Simulation summary

crystal	symmetry	theory	remark	V/N [Å^3/atom]
calcium iron lead oxide Ca2FePbO6	I4/m	r²SCAN	not the ground state; doubtful	12
Hf-Ti-Ru-Ni compound HfTiRuNi	P4mm	r²SCAN	-	15
Y4Ag3Hg	P4/mmm	r²SCAN	-	24
lutetium rhodium oxide Lu3RhO	R-3c	PET-OMat-S (machine-learned potential)	-	19